Q: What does r2SCAN+rVV10 shifted to the HSE06 gap give for C12H20N14Ni [P-1]?
A: The principal refractive index at 589 nm (47° from a) is 1.66, the 589 nm refractive index along an indicatrix axis inclined at 44° to b is 1.75 and the RI at 589 nm (other vibration direction at 47° to the a-axis) is 2.13.

Task: estimate the r²SCAN result for Pt5Sn2 [P4/mmm].
Answer: formation energy -0.4 eV per atom

Task: estimate the r²SCAN result for BaGeO3 [P212121].
Answer: E(VB) − E(VB−1) 0.00 eV

Task: estimate the r²SCAN result for CrPdAs [Pnma].
Answer: computed Eg 0.0 eV

Q: What does r²SCAN give for Sc5Bi2 [Cmcm]?
A: The atomic volume is 25 A^3/atom.

Q: What does r²SCAN give for V2MoRh [Cmcm]?
A: The imaginary part of the dielectric constant due to interband transitions at 3 eV is 27 and the imaginary part of the dielectric constant due to interband transitions at 5 eV is 12.

Q: What does r2SCAN+U shifted to the HSE06 gap give for SrCaVF6 [P-31c]?
A: The E_onset (direct absorption, α = 1/μm) is 5.74 eV, the computed absorption onset energy minus bandgap is 2.33 eV, the E_onset (direct absorption, α = 10/μm) is 9.34 eV, the direct contribution to the absorption coefficient at 589 nm is 0.00 per μm and the ideal PCE at 0.5 μm absorber thickness (direct transitions only) is 0.0 %.

Task: estimate the r²SCAN result for TaNbGe [Fmmm].
Answer: Ta-site Vzz -9.90 ×10²¹ V/m², tantalum electric field gradient (EFG) asymmetry parameter 0.98, Ta quadrupolar coupling constant CQ (absolute value) 759 MHz, highest ν_NQR(Ta) 146 MHz, Nb-site Vzz 4.15 ×10²¹ V/m² and niobium electric field gradient (EFG) asymmetry parameter 0.87